Computed values

Si on C's site next to interstitial H in C in Fd-3m (net spin 1 μB at charge 0 and 0 μB at charge -1, in a metastable form at charge 0) was studied in HISS (remark: the pair isn't bound at some charges), where its mass-weighted lattice relaxation ΔQ between the 0 and -1 charge states equals 0.73 amu^½ Å and its largest atom displacement on changing charge state, 0/-1 equals 0.11 Å.

The lithium-strontium pair (Li_i–Sr_Hf) in monoclinic hafnium oxide (spin state with total moment 1 μB for defect charge 0 and 0 μB for defect charge -1, metastable form of the defect at charge -1) was studied in HISS (remark: one charge is never the lowest (negative U)), where its mass-weighted lattice relaxation ΔQ between the 0 and -1 charge states equals 4.51 amu^½ Å and its largest atom displacement on changing charge state, 0/-1 equals 0.35 Å.

The vacancy-zirconium pair (V_Si–Zr_Si) in quartz (silica) in P3221, No. 154 (overall spin moment 0 μB when the defect charge is 0, 1 μB when it is -1) was studied in r²SCAN, where its mass-weighted lattice relaxation ΔQ between the 0 and -1 charge states equals 8.87 amu^½ Å and its largest atom displacement on changing charge state, 0/-1 equals 1.28 Å.

Iron substituting for zirconium in monoclinic zirconia (overall spin moment 6 μB when the defect charge is +2, 5 μB when it is +1) was studied in DD-r²SCAN, where its mass-weighted lattice relaxation ΔQ between the +2 and +1 charge states equals 2.47 amu^½ Å and its largest atom displacement on changing charge state, +2/+1 equals 0.13 Å.